{"formula": "InGa2BSb4", "sg": "Pm", "xc": "r²SCAN", "softest optical mode frequency at q = 0 (negative if unstable) [1/cm]": 34.97}
{"formula": "Ti3Ir2Pt", "sg": "P4/mmm", "case": "-2.4% biaxial strain in the (001) plane", "xc": "r²SCAN", "softest optical mode frequency at q = 0 (negative if unstable) [1/cm]": 66.24}
{"formula": "V4GaSi", "sg": "P4/mmm", "xc": "SevenNet-l3i5 (machine-learned potential)", "softest optical mode frequency at q = 0 (negative if unstable) [1/cm]": 102.4}
{"formula": "Sr4CaTe5", "sg": "I4/mmm", "xc": "r²SCAN", "softest optical mode frequency at q = 0 (negative if unstable) [1/cm]": 32.77}
{"formula": "SnSi3", "sg": "Cm", "case": "+3% biaxial strain in the (001) plane, other dimensions held", "xc": "r²SCAN", "softest optical mode frequency at q = 0 (negative if unstable) [1/cm]": 67.58}
{"formula": "HfTiSi", "sg": "I4/mmm", "xc": "PET-MAD-S 1.6 (machine-learned potential)", "softest optical mode frequency at q = 0 (negative if unstable) [1/cm]": 95.23}
{"formula": "Au2BrI", "sg": "P-421m", "xc": "rVV10", "softest optical mode frequency at q = 0 (negative if unstable) [1/cm]": 20.78}
{"formula": "LiSi2P3", "sg": "Imm2", "case": "+2.25% shear strain between [001] and [100]", "xc": "SevenNet-l3i5 (machine-learned potential)", "softest optical mode frequency at q = 0 (negative if unstable) [1/cm]": 99.71}
{"formula": "CTe2", "sg": "Pa-3", "case": "at 3 GPa", "xc": "r2SCAN+D3(BJ)", "softest optical mode frequency at q = 0 (negative if unstable) [1/cm]": 25.58}
{"formula": "rock-salt InP", "sg": "Fm-3m", "case": "-1% biaxial strain in the (110) plane", "xc": "GFN1-xTB (tight binding)", "softest optical mode frequency at q = 0 (negative if unstable) [1/cm]": 235.2}
{"formula": "ZrRu3B", "sg": "Pm-3m", "xc": "rev-vdW-DF2", "softest optical mode frequency at q = 0 (negative if unstable) [1/cm]": 140.8}
{"formula": "Zr2ZnAl", "sg": "I4/mmm", "xc": "PET-MAD-S 1.6 (machine-learned potential)", "softest optical mode frequency at q = 0 (negative if unstable) [1/cm]": 146.5}
{"formula": "SnWS2Te2", "sg": "P-6m2", "xc": "rVV10", "softest optical mode frequency at q = 0 (negative if unstable) [1/cm]": -48.19}
{"formula": "Ca2Ag2SeTeF2", "sg": "P4mm", "xc": "HSE06", "softest optical mode frequency at q = 0 (negative if unstable) [1/cm]": 49.64}
{"formula": "Ba5Sb2OTe", "sg": "P4/mmm", "xc": "HSE06", "softest optical mode frequency at q = 0 (negative if unstable) [1/cm]": -38.79}
{"formula": "MgPtPd2", "sg": "P4/mmm", "case": "-1% biaxial strain in the (001) plane", "xc": "optPBE-vdW", "softest optical mode frequency at q = 0 (negative if unstable) [1/cm]": 118.1}